First-principles data

| Compound | Symmetry | Functional | Theoretical bandgap [eV] |
|---|---|---|---|
| BeB<sub>2</sub>O<sub>4</sub> | R-3 | HSE06 | 9.61 |
| Cs<sub>2</sub>NbO<sub>3</sub>F | Amm2 | HSE06 | 3.80 |